formula & system & theory & remark & result \\
\hline
the aqueous conversion of [VOF4(H2O)]⁻ (distorted octahedral, singlet) to [VOF4]⁻ (square pyramidal, singlet) & balanced by liquid water & PBE0-D3(BJ)/SMD//B3LYP-D4 with no outer waters & not checked against measurements & standard Gibbs energy change at 25 °C -11.9 kJ/mol \\
product complex of the gas-phase abstraction TiCpCl3 + SiH3 → TiCpCl2 + SiH3Cl & spin multiplicity 2 & ωB97X-D3(BJ) & - & entropy change from the isolated reactants at 298 K and 1 bar -150.4 J/(mol K); net Hirshfeld charge on the first reactant moiety -0.18 e; spin density summed over the first reactant's atoms 0.99 \\